Calculated properties

Crystal & Symmetry & Method & Remark & Mean electron mass [m_e] \\
\hline
C$_4$H$_4$TlI$_3$N$_2$ & P$\bar{1}$ & N12 & doubtful & 2.23 \\
Pb$_3$Hg$_2$S$_5$ & I4/mmm & HSE & - & 0.23 \\